Simulation summary

rev-vdW-DF2 run on the reaction Si3H8* → SiH3SiH2SiH2* + H* on Ni-terminated δ-Ni2Si(100) (axes b < a < c) precovered with 5.7 Cl per nm², 1.05 nm² cell (remark: this method missed its lab check on clean surfaces' barriers) finished: energy of the activated complex relative to the reactant in the gas phase = -1.41 eV, ΔETS relative to the clean surface (gas-phase reference for both) = 2.06 eV
r2SCAN+rVV10//rev-vdW-DF2 run on the reaction Cu(hfac)(cod)* → Cu(CF3C(O)CC(CF3)O)(cod)* + H* on Al-terminated θ-CuAl2(001) precovered with 21.9 Cu per nm², 1.83 nm² cell, cod: 1,5-cyclooctadiene, hfac: hexafluoroacetylacetonate (remark: the same calculation in rev-vdW-DF2 missed its lab check on clean surfaces' barriers; the barrier may be far too high, as the path may not begin at the reactant's lowest pose; counts from the reactant's rearranged layer; the top may be too high, as its layer is in a higher form than the reactant's; the layer is metastable) finished: energy of the activated complex relative to the reactant in the gas phase = -1.45 eV
rev-vdW-DF2 run on reaction Si2Cl6* → 2 SiCl3* on Si-terminated TaSi2(10-12) precovered with 7.9 Cl per nm², 1.53 nm² cell (remark: this method missed its lab check on clean surfaces' barriers; the barrier may be too high, as the path starts above the reactants' lowest state; the surface itself rearranges; counts from the reactant's rearranged layer; the top may be too high, as its layer is in a higher form than the reactant's; may include a further rebuilding of the surface; DFT didn't follow the whole path) finished: energy of the activated complex relative to the reactant in the gas phase = 2.25 eV, ΔETS relative to the clean surface (gas-phase reference for both) = 2.16 eV
r2SCAN+rVV10//rev-vdW-DF2 run on dissociation of adsorbed CH3CH(CH3)OH into adsorbed CH3CH(CH2)OH and H on Mo(110) with 2.3 preadsorbed Cp ligands per nm², 1.75 nm² cell (remark: the same calculation in rev-vdW-DF2 missed its lab check on clean surfaces' barriers; any barrier to entering the layer is left out) finished: energy of the activated complex relative to the reactant in the gas phase = -0.19 eV
rev-vdW-DF2 run on SiH3N(CH3)2* ⟶ SiH2N(CH3)2* + H* on a 10.1 nm⁻² F-precovered, Si-terminated RhSi(011) surface (MnP type, b < a < c), 1.58 nm² cell (remark: this method missed its lab check on clean surfaces' barriers; the layer has a lower arrangement that the search missed; the surface itself rearranges; counts from the reactant's rearranged layer; may include a further rebuilding of the surface; any barrier to entering the layer is left out) finished: energy of the activated complex relative to the reactant in the gas phase = -0.79 eV
RPBE//rev-vdW-DF2 run on bond-breaking step that turns adsorbed CO2 into adsorbed CO plus oxygen adatom on Al/Ru-terminated RuAl(110) finished: energy of the activated complex relative to the reactant in the gas phase = 0.28 eV
optB88-vdW//rev-vdW-DF2 run on dissociation of adsorbed CH3CH(CH3)OH into adsorbed CH3C(CH3)OH and H on Ir(111) at an EtCp precoverage of 1.9 nm⁻², 1.61 nm² cell (remark: the same calculation in rev-vdW-DF2 missed its lab check on clean surfaces' barriers; any barrier to entering the layer is left out) finished: energy of the activated complex relative to the reactant in the gas phase = 0.05 eV
rev-vdW-DF2 run on surface reaction SiH3N(CH3)2(ads) → SiH2N(CH3)2(ads) + H(ads) on Co/Si-terminated CoSi(100) initially covered with CH2CHCH2 at 3.4 per nm², 1.17 nm² cell (remark: this method missed its lab check on clean surfaces' barriers; the barrier may be too high, as the path starts above the reactants' lowest state; the layer rearranges into a higher form than its reference, and a lower one may exist) finished: energy of the activated complex relative to the reactant in the gas phase = -0.49 eV, ΔETS relative to the clean surface (gas-phase reference for both) = 1.48 eV
RPBE//rev-vdW-DF2 run on the reaction H2O2* → 2 OH* on Rh(111) precovered with 3.0 CH2CHCH2 per nm², 1.01 nm² cell (remark: any barrier to entering the layer is left out) finished: energy of the activated complex relative to the reactant in the gas phase = 0.31 eV
RPBE//rev-vdW-DF2 run on reaction ZrCp2Cl2* → Zr(cyclo[CCHCHCHCH])CpCl2* + H* on Si-terminated ZrSi2(021) (axes c < a < b) (remark: the barrier may be far too high, as the path may not begin at the reactant's lowest pose) finished: energy of the activated complex relative to the reactant in the gas phase = 2.01 eV
RPBE//rev-vdW-DF2 run on reaction Co(Me-amd)2* → Co(Me-amd)* + Me-amd* on Si-terminated CoSi2(111) precovered with 8.1 H per nm², 1.49 nm² cell, Me-amd: N,N'-dimethylacetamidinate (remark: the layer has a lower arrangement that the search missed; the saddle has no imaginary mode on a rigid slab) finished: energy of the activated complex relative to the reactant in the gas phase = -1.21 eV
r2SCAN+rVV10//rev-vdW-DF2 run on surface reaction Ni(CO)4(a) → Ni(CO)3(a) + CO(a) on Si-terminated NiSi2(111) with H preadsorbed at 5.2 atoms nm⁻², 1.15 nm² cell (remark: the same calculation in rev-vdW-DF2 missed its lab check on clean surfaces' barriers; any barrier to entering the layer is left out) finished: energy of the activated complex relative to the reactant in the gas phase = -0.16 eV
rev-vdW-DF2 run on O transfer to the surface (MoOCl4* → MoCl4* + O*) on the Si-terminated Mo3Si(110) slab with a preadsorbed Mo layer of 17.7 atoms nm⁻², 1.35 nm² cell (remark: this method missed its lab check on clean surfaces' barriers; the saddle has no imaginary mode on a rigid slab; a reactant or product has no intact minimum) finished: energy of the activated complex relative to the reactant in the gas phase = -7.72 eV, ΔETS relative to the clean surface (gas-phase reference for both) = -4.70 eV
r2SCAN+rVV10//rev-vdW-DF2 run on reaction Ru(CH2CHCHCH2)(PhEt)* → Ru(CH2CHCHCH)(PhEt)* + H* on Ru(0001) precovered with 5.0 O per nm², 1.59 nm² cell, PhEt: ethylbenzene (remark: the same calculation in rev-vdW-DF2 missed its lab check on clean surfaces' barriers) finished: energy of the activated complex relative to the reactant in the gas phase = -2.44 eV, ΔETS relative to the clean surface (gas-phase reference for both) = 1.12 eV
optB88-vdW//rev-vdW-DF2 run on reaction Al(CH3)2Cl* → Al(CH3)2* + Cl* on Al-terminated γ-TiAl(110) precovered with 6.6 I per nm², 1.37 nm² cell (remark: the same calculation in rev-vdW-DF2 missed its lab check on clean surfaces' barriers; the surface itself rearranges; the layer rearranges into a higher form than its reference, and a lower one may exist; may include a further rebuilding of the surface; any barrier to entering the layer is left out) finished: energy of the activated complex relative to the reactant in the gas phase = -0.29 eV
optB88-vdW//rev-vdW-DF2 run on TiSi2(111) surface reaction SiH3CH3* → SiH2CH3* + H* (C54 structure, Si-terminated slab, 10.3 at./nm² of preadsorbed Cl), 1.36 nm² cell (remark: the same calculation in rev-vdW-DF2 missed its lab check on clean surfaces' barriers; the layer has a lower arrangement that the search missed; the barrier may be too high, as the path starts above the reactants' lowest state; the surface itself rearranges; counts from the reactant's rearranged layer; the top may be too high, as its layer is in a higher form than the reactant's; may include a further rebuilding of the surface) finished: energy of the activated complex relative to the reactant in the gas phase = 1.31 eV
optB88-vdW//rev-vdW-DF2 run on Al(C2H5)3* → Al(C2H5)2* + C2H5* step on a mixed Al/Rh-terminated RhAl(110) slab carrying 3.0 co-adsorbed PF3 per nm², 1.01 nm² cell (remark: the same calculation in rev-vdW-DF2 missed its lab check on clean surfaces' barriers; the layer rearranges into a higher form than its reference, and a lower one may exist) finished: energy of the activated complex relative to the reactant in the gas phase = -0.84 eV, ΔETS relative to the clean surface (gas-phase reference for both) = 0.59 eV
optB88-vdW//rev-vdW-DF2 run on reaction Si2H6* → 2 SiH3* on Si-terminated IrSi(011) (axes b < a < c) precovered with 5.1 F per nm², 1.57 nm² cell (remark: the same calculation in rev-vdW-DF2 missed its lab check on clean surfaces' barriers; any barrier to entering the layer is left out; only an estimate, as no saddle converged; further bonds break past the saddle) finished: energy of the activated complex relative to the reactant in the gas phase = -0.13 eV
optB88-vdW//rev-vdW-DF2 run on the reaction NH3* → NH2* + H* on Ru/Si-terminated CsCl-type RuSi(110) precovered with 6.2 N per nm², 0.97 nm² cell (remark: the same calculation in rev-vdW-DF2 missed its lab check on clean surfaces' barriers; the surface itself rearranges; any barrier to entering the layer is left out) finished: energy of the activated complex relative to the reactant in the gas phase = -0.05 eV
RPBE//rev-vdW-DF2 run on F transfer to the surface (TaF5* → TaF4* + F*) on the Al-terminated Al3Ta(110) slab with a preadsorbed H layer of 17.2 atoms nm⁻², 1.4 nm² cell (remark: the surface itself rearranges; the search may have missed a lower arrangement of the layer; may include a further rebuilding of the surface; any barrier to entering the layer is left out) finished: energy of the activated complex relative to the reactant in the gas phase = 0.04 eV
rev-vdW-DF2 run on reaction Ni(iPr-amd)2* → Ni(iPr-amd)* + iPr-amd* on Ni/Si-terminated NiSi(111) precovered with 3.9 CH3 per nm², 1.54 nm² cell, iPr-amd: N,N'-diisopropylacetamidinate (remark: this method missed its lab check on clean surfaces' barriers; the surface itself rearranges; the layer rearranges into a higher form than its reference, and a lower one may exist; a lower path may have been missed; any barrier to entering the layer is left out) finished: energy of the activated complex relative to the reactant in the gas phase = -0.76 eV
optB88-vdW//rev-vdW-DF2 run on the reaction Al(C2H5)3* → Al(C2H5)2* + C2H5* on Al/Ir-terminated IrAl(110) precovered with 3.9 C2H5 per nm², 1.02 nm² cell (remark: the same calculation in rev-vdW-DF2 missed its lab check on clean surfaces' barriers) finished: energy of the activated complex relative to the reactant in the gas phase = -0.92 eV
optB88-vdW//rev-vdW-DF2 run on MoO2Br2* dissociation into MoOBr2* and O* on the Si-terminated (112) surface of tetragonal MoSi2 with 8.1 preadsorbed Cl atoms per nm², 1.24 nm² cell (remark: the same calculation in rev-vdW-DF2 missed its lab check on clean surfaces' barriers; the layer has a lower arrangement that the search missed; the surface itself rearranges; the layer rearranges into a higher form than its reference, and a lower one may exist; may include a further rebuilding of the surface; any barrier to entering the layer is left out) finished: energy of the activated complex relative to the reactant in the gas phase = -0.70 eV
RPBE//rev-vdW-DF2 run on H-transfer step from adsorbed CoH(PF3)4 to the Co(0001) surface, CoH(PF3)4* → Co(PF3)4* + H* (remark: it probably has a faster way to split) finished: energy of the activated complex relative to the reactant in the gas phase = 1.34 eV
r2SCAN+rVV10//rev-vdW-DF2 run on Al(CH3)2Cl* → Al(CH3)Cl* + CH3* step on a mixed Al/Sc-terminated Al3Sc(111) slab carrying 5.2 co-adsorbed I per nm², 1.16 nm² cell (remark: the same calculation in rev-vdW-DF2 missed its lab check on clean surfaces' barriers; the layer rearranges into a higher form than its reference, and a lower one may exist; any barrier to entering the layer is left out) finished: energy of the activated complex relative to the reactant in the gas phase = -0.12 eV